{"compound": "4H-SiC", "space_group": "P63mc, no. 186", "system": "magnesium at the silicon position (Mg_Si), 4H polytype, charge +1, spin 3/2, on the quasi-cubic site of Si, about C3v symmetry, nucleus: C with 4 Si at 1.88 to 1.90 Å, 2.93 Å from the atom with the most spin, mean of 3 alike", "method": "hybrid DFT (HSE06)", "principal ¹³C hyperfine value (smallest in size) [MHz]": 1.93, "principal ¹³C hyperfine value (middle in size) [MHz]": 2.08, "principal ¹³C hyperfine value (largest in size) [MHz]": 7.83, "core-polarization part of the isotropic ¹³C hyperfine coupling [MHz]": -2.06}